With r2SCAN+D3(BJ), we obtain for Se6 Sn2 Ti1 in C2/m, no. 12 (under uniaxial strain of -2.4% in the [010] direction) a density of states within about 0.2 eV of the Fermi energy of 0.151 states/eV per atom, an E_strain of 5.031 meV atom⁻¹ and a σ_uniaxial (tensile > 0) of -2.487 GPa.
With optB86b-vdW, we obtain for IrSn2 in Fm-3m a density of states within about 0.2 eV of the Fermi energy of 0.464 states/eV per atom and an average vF of 7.278 10⁵ m/s.
Calculations on Ag1 As1 Pt1 in F-43m, no. 216 with N12 yield a density of states within about 0.2 eV of the Fermi energy of 0.465 states/eV per atom, an average vF of 7.261 10⁵ m/s, an elastic tensor component C11 of 126.6 GPa, an elastic tensor component C12 of 118.4 GPa, an elastic tensor component C44 of -13.01 GPa and a polarization-averaged intraband plasma energy of 5.886 eV.
With HSE12, we obtain for RhPd in P-6m2 (remark: doubtful: a missing or small moment may come from starting with too little spin, or none) a density of states within about 0.2 eV of the Fermi energy of 0.828 states/eV per atom and an average vF of 5.724 10⁵ m/s.
With DFT-r2SCAN, we obtain for Ge1 Pt1 in P4/nmm, no. 129 a density of states within about 0.2 eV of the Fermi energy of 0.152 states/eV per atom.
Calculations on Al6 La2 Pd1 in P-3m1, no. 164 with HISS yield a density of states within about 0.2 eV of the Fermi energy of 0.452 states/eV per atom.
With SCAN+rVV10, we obtain for ordered Hf0.5Zr0.5RuAs in P-4m2, no. 115 a density of states within about 0.2 eV of the Fermi energy of 1.102 states/eV per atom.
With DFT (LDA), we obtain for Cu2 Pd1 Ti3 in P4/mmm, no. 123 a density of states within about 0.2 eV of the Fermi energy of 1.340 states/eV per atom.
Calculations on ordered Ba0.5Ca0.5Cu2Si2 in Cmmm, no. 65 with SCAN yield a density of states within about 0.2 eV of the Fermi energy of 0.359 states/eV per atom.
With rev-vdW-DF2, we obtain for L11 PtCu (under 6 GPa) a density of states within about 0.2 eV of the Fermi energy of 0.457 states/eV per atom and an average vF of 7.024 10⁵ m/s.
Calculations on Rh1 Si1 Sr1 in P4/nmm, no. 129 (with the lattice vectors of SrCoSi) with HISS+SOC yield a density of states within about 0.2 eV of the Fermi energy of 0.386 states/eV per atom.
Calculations on As2 Cu2 Sr1 Zn1 in P-3m1, no. 164 with DFT-PBEsol yield a density of states within about 0.2 eV of the Fermi energy of 0.143 states/eV per atom.